When the reaction O-H* + Hf(NO3)4 → O-Hf(NO3)3* + HNO3 at a full inhibitor layer of butanethiol (bound by BuSH + OH* → C4H9S* + H2O; 3.3 per nm²), less one molecule per cell, on amorphous HfO2 with 6.7 OH per nm² (1.19 nm² cell) is calculated with optB88-vdW//r2SCAN+rVV10 (remark: not checked against measurements; one patch of a glass that a learned potential made), the reaction energy between isolated reactants and isolated products is -0.71 eV.
When the reaction [C6H6N]* + Co(CO)3(NO) → [C6H6N]Co(CO)2(NO)* + CO at a full inhibitor layer of aniline (bound by aniline → C6H6N* + ½ H2; 4.5 per nm²) on bare TiN(100) (1.78 nm² cell) is calculated with rev-vdW-DF2//r2SCAN+rVV10 (remark: not checked against measurements), the reaction energy before product desorption, relative to the separated reactants is 2.38 eV and the reaction energy between isolated reactants and isolated products is 2.39 eV.